DFT results

| crystal | case | theory | height of H above the clean surface's top atoms [Å] | distance from H to the nearest Pt [Å] | distance from H to the nearest other H of the layer [Å] | Bader charge of H [e] |
|---|---|---|---|---|---|---|
| Pt(111) with subsurface interstitial H | least strongly bound atom of the H adlayer (14.8 nm⁻², 7 per cell), lowest-energy site at a depth of up to 2.15 Å, other adatoms remaining on the surface | rev-vdW-DF2 | -1.40 | 1.85 | 3.06 | 0.02 |